First-principles data

formula & space group & system & experiment & theory & remark & result \\
\hline
Sc$_3$RuAl$_3$Sn$_2$ & #189 & (10$\bar{1}$0) slab, film 6.0 angstroms in thickness & - & HSE & doubtful: it includes the strain energy of another functional's geometry & surface energy σ 1.2 J m-2 \\
Ta2Cr & I4/mmm & (001) surface, 19.3 Å film & - & HISS & - & near-Fermi-level density of states (DOS, window half-width ≈ 0.2 eV) 0.602 states/eV per atom \\
rock salt InAs & - & (110) slab, film 4.0 angstroms in thickness & InAs (F-43m): work function = 4.9 eV (single crystal, (110) face, cleaved facet) & GGA-PBEsol & - & work function 4.7 eV \\
CrMnPd$_6$ & #123 & copper-for-manganese substitution (CuMn), site fraction 1/4 & - & r²SCAN & - & length of lattice vector a 3.892 Å; c-axis lattice parameter 7.777 Å; doped-site bond distance d$_{avg}$, averaged over the 12 nearest neighbours 2.740 Å; volume change per atom -0.446 % \\